When the point defect v_Pt in diplatinum silicide (Pt2Si) (space group I4/mmm, No. 139) is calculated with r²SCAN + dilute-defect thermodynamics with r²SCAN vibrations (remark: this method missed its lab check on diffusion in compounds), the log10 of the equilibrium defect site fraction (per lattice site) at 400 °C, on-stoichiometry is -9.0, the base-10 logarithm of the equilibrium number of defects per lattice site at 400 °C in off-stoichiometric material with 0.2 at.% excess platinum is -12.4 and the base-10 logarithm of the equilibrium number of defects per lattice site at 400 °C in off-stoichiometric material with 0.2 at.% excess silicon is -3.0.
When a Zn atom (bonded to 5 O; to 4 O without the defect; 3.95 Å from the defect) at an O vacancy holding two H (charge 0; as two H on metals; the missing O was bonded to 1 In, 2 Ga and 1 Zn; nearest metals Zn at 1.9 Å, Ga at 2.0 Å, In at 2.2 Å, Ga at 3.0 Å and Ga at 3.2 Å) in In-Ga-Zn oxide (amorphous, 1:2:1 metal atomic ratio) is calculated with HSE06 on r²SCAN geometries (remark: such values missed their lab check; a learned potential made the glass; includes a lasting rearrangement of the glass), the ⁶⁷Zn NQCC (C_Q) is -20.5 MHz.
We ran PBEsol on diffusion of the Rh self-interstitial in bulk RhAl (remark: the same calculation in r2SCAN missed its lab check) and found that its migration energy is 0.54 eV.
When MoO(NH)Cl4/β-Mo2N(001) (mixed Mo/N termination) is calculated with optB88-vdW//rev-vdW-DF2 (remark: the same calculation in rev-vdW-DF2 missed its lab check), the formation energy (reference states: Mo(s), HCl(g), NH3(g), H2O(g), H2(g)) is -6.19 eV.
When the reaction Al(CH3CH(CH2)CH3)3F* + TiF3* → Al(CH3CH(CH2)CH3)2F* + Ti(CH3CH(CH2)CH3)F3* on Al-terminated Al3Ti(110) is calculated with RPBE//rev-vdW-DF2 (remark: this method puts whole depositions too far uphill), the ΔrE for separately adsorbed species is -0.51 eV.
When an O atom (of a hydroxyl; neighbours Zn at 1.99 Å (which has 4 O), Zn at 2.04 Å (4 O), Zn at 2.10 Å (5 O); H at 0.966 Å; 0.97 Å from the defect) at interstitial H (charge +1; as a hydroxyl; nearest metals Zn at 2.3 Å, Zn at 2.4 Å, Zn at 2.4 Å, Zn at 2.5 Å and Zn at 2.9 Å) in amorphous In-Zn oxide (In:Zn = 1:5) is calculated with HSE06 ΔSCF on r²SCAN geometries (remark: a learned potential made the glass; includes a lasting rearrangement of the glass; without the cell's charged background, about 0.2 eV higher per unit of positive charge), the O 1s BE shift vs. mean O BE of the defect-free film is 1.70 eV.
We ran RPBE on a 2-atom Ni cluster on bare cubic TaN(100), distorted (lowest form found, unreacted with the surface) (remark: the same calculation in r2SCAN+rVV10 missed its lab check; a soft, vacancy-free slab, unlike the real crystal) and found that its energy released per atom when isolated adatoms aggregate into the cluster (positive if exothermic) is 0.31 eV, its ΔE for detaching one adatom to infinite separation on the surface is 0.63 eV, its E_form per atom (vs. bulk metal) is 1.09 eV and its Eb/n relative to isolated gas-phase atoms (positive = bound) is 3.05 eV.
When a Zr atom (bonded to 4 N, and to O of the surface) of intact adsorbed Zr(NMe2)4 on amorphous InGaZnO4 with a surface OH density of 6.9 nm⁻² (coverage 0.86 per nm²) is calculated with r²SCAN ΔSCF on r²SCAN+rVV10 geometries (remark: its lab check passed, but had no case like this; one small patch, and a learned potential made the glass; the surface is metastable, as it has a lower form; its calibration, in a metal, may not carry over; at best metastable, as a reacted form is lower; less sure for a transition metal in a compound), the Zr 3d5/2 XPS binding energy referred to the vacuum level of the surface before adsorption and calibrated to a single measured peak is 185.45 eV.
We ran PBEsol on HSE06 geometries on Ti on Hf's site next to a vacancy of O in monoclinic HfO2 (space group P21/c) (charge -1, spin 1/2, on the O site with 3 Hf at a mean 2.08 Å, about C1 symmetry, nucleus: O with 2 Hf at 2.02 to 2.09 Å and 1 Ti at 2.04 Å, 2.04 Å from the atom with the most spin) (remark: the sign means little, as η is near 1) and found that its electric quadrupole interaction constant eQV_zz/h of O-17 is 0.57 MHz.
We ran transition-state theory on r²SCAN+rVV10 on the reaction Si-Si + H2 → Si-H + H-Si of one molecule with one Si-Si bond in hydrogenated a-Si containing 10 atomic percent hydrogen (represented by H12Si108) (at one 2.33 Å bond picked as typical, with the attacked Si bonded to 4 Si, and the leaving Si to 4 Si at angles of 89°, 111° and 134° to the bond) (remark: not checked against measurements; a learned potential made the glass; other bonds change too; may be several orders of magnitude too high; no tunnelling or back reaction) and found that its log10 of the rate constant in s⁻¹ from the pre-reaction complex at 25 °C is -21.3.
We ran optB88-vdW//r²SCAN+rVV10 on the reaction [C4H9S]* + Hf(NO3)4 → NO3* + [C4H9S]Hf(NO3)3 at a full inhibitor layer of butanethiol (bound by BuSH → C4H9S* + ½ H2; 5.7 per nm²) on bare Ru(0001) (1.57 nm² cell) (remark: not checked against measurements; from a constrained structure, not a true saddle) and found that its transition-state energy relative to the separated reactants is 3.10 eV.
We ran scalar-relativistic r²SCAN on an isolated neutral Ne–Ne atom pair (lowest electronic state found, relative to the separate atoms) (remark: this method missed its lab check on noble gases' repulsion below 80 eV) and found that its energy relative to the separated atoms at R = 0.8 Å is 66.42 eV, its energy relative to the separated atoms at R = 0.9 Å is 50.05 eV, its energy relative to the separated atoms at R = 1 Å is 35.81 eV, its energy relative to the separated atoms at R = 1.1 Å is 23.67 eV, its energy relative to the separated atoms at R = 1.2 Å is 15.08 eV and its energy relative to the separated atoms at R = 1.3 Å is 9.513 eV.
When XeF2 adsorbed on bare W(110) (coverage 0.88 per nm², reacted: split into Xe (on W) and 2 × F (on W), 2 Xe-F bonds opened) is calculated with rev-vdW-DF2, the shortest interfacial F-W bond, adsorbate F to substrate W is 2.14 angstrom.
When a pair of neutral Rb and Nb atoms in vacuum (lowest electronic state found, classical scattering by the repulsive part of the potential, by centre-of-mass energy) is calculated with scalar-relativistic r²SCAN (remark: not checked against measurements), the MTCS at 100 eV is 5.00 Å², the MTCS at 300 eV is 3.09 Å², the MTCS at 1000 eV is 1.63 Å² and the MTCS at 3000 eV is 0.846 Å².
We ran r²SCAN+rVV10 on adsorbed Ta cluster of size n = 3 on Ir(111) (lowest flat-lying form) and found that its shortest intracluster Ta–Ta distance is 2.85 angstrom, its nearest-neighbour distance to surface Ir is 2.50 angstrom, its net atomic charge summed over the cluster, Bader method is 2.74 e, its net spin magnetisation of the cluster by Hirshfeld partitioning is 2.4 μ_B and its adhesion energy relative to the free cluster frozen in its supported geometry (positive = bound) is 16.90 eV.
We ran r²SCAN-D4//rev-vdW-DF2 on the sublimation Ga2(tBu-dad)2H2(s) → Ga2(tBu-dad)2H2(g) (molecular crystal, space group P21/c, 2 formula units per primitive cell, an ordered model of a disordered crystal) (remark: the same calculation in rev-vdW-DF2 missed its lab check on differences between like compounds) and found that its energy of sublimation in the static-lattice approximation is 120.6 kJ mol⁻¹, its enthalpy of sublimation at 298 K, estimated as the static sublimation energy minus 2RT is 115.6 kJ mol⁻¹ and its D4 contribution to ΔE_sub (static) is 89.3 kJ mol⁻¹.
We ran HSE06 on r²SCAN geometries on an In atom (bonded to 6 O; 3.24 Å from the defect) at interstitial H (charge -1; as a hydroxyl; nearest metals In at 2.6 Å, In at 2.7 Å, In at 3.0 Å, In at 3.2 Å and In at 3.2 Å) in amorphous In2O3 (remark: such values missed their lab check, which had only other elements; a learned potential made the glass; it may ionize in a larger cell; metals trap two of the electrons, and in HSE06 such forms are almost never as stable as charge +1; includes a lasting rearrangement of the glass) and found that its ¹¹⁵In nuclear quadrupole coupling constant (C_Q) is 129 MHz.
When the reaction Rh(acac)* + O* → Rh(CH3C(O)CHC(CH2)O)* + OH* on Rh(211) (acac: acetylacetonate) is calculated with r²SCAN+rVV10//rev-vdW-DF2 (remark: the same calculation in rev-vdW-DF2 missed its lab check; the slab's lower magnetic state isn't used), the ETS − EIS, with the reactants adsorbed separately as the initial state is 1.02 eV.
We ran scalar-relativistic LDA on a pair of neutral Cu and Bi atoms in vacuum (lowest electronic state found, relative to the separate atoms) (remark: not checked against measurements; lacks spin-orbit coupling, which matters here) and found that its energy relative to the separated atoms at R = 1.1 Å is 123.3 eV, its energy relative to the separated atoms at R = 1.2 Å is 76.86 eV, its energy relative to the separated atoms at R = 1.3 Å is 48.10 eV, its energy relative to the separated atoms at R = 1.4 Å is 29.55 eV, its energy relative to the separated atoms at R = 1.5 Å is 17.69 eV and its energy relative to the separated atoms at R = 1.6 Å is 10.06 eV.
When gaseous NbF4(NHMe)⁻ (doublet, anion of: tetrafluoro(methylamido)niobium) is calculated with ωB97X-D3(BJ), the zero-point energy is 1.679 eV.
When an O atom (bonded to 2 Ga and 2 Zn at 1.83 to 2.13 Å) in amorphous Ga-Zn mixed oxide with a molar Ga-to-Zn ratio of 1:2 (defect-free, quenched sample 1) is calculated with LAK on r²SCAN geometries (remark: such values missed their lab check; a learned potential made the glass), the C_Q(¹⁷O) is -2.48 MHz.
When the F⁻ + SF2Br⁺ ion-pair channel of gas-phase SF3Br under electron impact is calculated with PBE0-D3(BJ)//ωB97X-D3(BJ) (remark: not checked against measurements), the thermochemical reaction threshold ΔE(0 K) is 8.48 eV.
When bis(acetylacetonato)dicarbonylruthenium adsorbed on amorphous SiO2 with a methylated surface, used as a model of SiOCH, having 2.8 Si-CH3 and 1.4 OH per square nanometer (1.45 nm² cell) is calculated with ωB97M-V//r²SCAN+rVV10 (remark: not checked against measurements; one patch of a glass that a learned potential made; the slab may have a lower form), the molecular adsorption energy, E(surface + molecule) − E(surface) − E(molecule) is -1.18 eV.
When a ligand-transfer intermediate in the gas-phase reaction Zn(C2H5)2 + Al(CH3)3 → Zn(C2H5)(CH3) + Al(C2H5)(CH3)2 (singlet, with both the old and the new bonds, off the path) is calculated with PBE0-D3(BJ)//ωB97X-D3(BJ) (remark: not checked against measurements), the H_rel (298 K, separated reactants as zero) is -54.4 kJ mol⁻¹.